Computed values

BeCuAgSnTe$_4$ [#82] by r²SCAN -> ρ 5.870 g/cm^3, average distance from each atom to its closest neighbor 2.571 Å, lattice parameter a 6.074 Å, unit-cell parameter c 12.41 Å, average distance from Cu to its 4 nearest neighbors 2.566 Å, average distance from Ag to its 4 nearest neighbors 2.751 Å
LiNi$_3$ [#221] by LDA (remark: doubtful) -> atomic volume 10 Å^3/atom
B2BrI5 [Pm], at 2 GPa by optB88-vdW -> softest optical mode frequency at q = 0 (negative if unstable) 43.46 1/cm
Pt2Cu5Ni [I4/mmm], +2% biaxial strain in the (100) plane by PET-OMAD-S (machine-learned potential) -> softest optical mode frequency at q = 0 (negative if unstable) 50.72 1/cm
ZrP$_2$O$_6$F$_2$ [#164], under biaxial strain of +1% in the (0001) plane by HSE06+D3(BJ) -> softest optical mode frequency at q = 0 (negative if unstable) 52.45 1/cm
Lu4Au3Li [P4/mmm], on the lattice of Y4Au3Li by GGA-PBEsol -> electronic DOS in a window of about ±0.2 eV centered on the Fermi energy 0.535 states/eV per atom
ZnRu$_2$B$_2$ [#127] by GGA-PBEsol (remark: doubtful: the cell is unstable against strain in DFT) -> elastic tensor component C$_{11}$ 300.4 GPa, elastic tensor component C$_{12}$ 341.6 GPa, elastic tensor component C$_{13}$ 190.0 GPa, elastic tensor component C$_{33}$ 520.4 GPa, elastic tensor component C$_{44}$ 134.5 GPa
KTlIn$_2$F$_4$ [#6] by GGA-PBEsol (remark: doubtful: the cell and its end members may not have kept one structure) -> E$_{mix}$ (ref. KTl$_3$F$_4$ and KIn$_3$F$_4$, both Pm) -13.08 meV per atom
rutile GeO2 [P42/mnm], +2% uniaxial strain along [110] by GGA-PBEsol (remark: without LO-TO splitting) -> highest optical phonon frequency at Γ 800 1/cm; vs experiment: unstrained GeO2 (rutile, P42/mnm): highest zone-centre phonon 870 cm⁻¹ (B2g Raman)
BaMgTeSe [#6] by PBEsol+D3(BJ) -> formation enthalpy -1.4 eV per atom
ordered AgAlS$_{0.5}$Se$_{1.5}$ [#5] by MACE-MPA-0 (machine-learned potential) -> atomic volume 24 Å^3/atom
YNi4Sn [Cmmm] by HSE -> atomic volume 15 Å^3/atom
ordered TiRhAs$_{0.5}$P$_{0.5}$ [#115] by optB88-vdW -> bulk modulus B$_0$ 161 GPa
Ag$_3$WO$_3$F$_3$ [#146] by Hartree-Fock (remark: doubtful: it relaxed to a cell whose proportions differ from the given one's by over 8%) -> elastic tensor component C$_{33}$ 44.47 GPa, elastic tensor component C$_{44}$ 10.83 GPa, polycrystalline Poisson's ratio ν (Hill average) 0.363, longitudinal acoustic velocity (polycrystalline average) 3.056 km s⁻¹, transverse wave speed c$_T$ in a polycrystalline solid 1.417 km s⁻¹, Debye characteristic temperature from elastic data 187.7 K
ordered RhAsTe$_{0.75}$S$_{0.25}$ [#8] by HSE -> theoretical band gap 0.0 eV
Ir2CuAl4 [R-3m], +0.75% shear strain between [1-100] and [11-20] by HSE -> electronic DOS in a window of about ±0.2 eV centered on the Fermi energy 0.175 states/eV per atom, strain energy 0.237 meV per atom, shear stress 0.679 GPa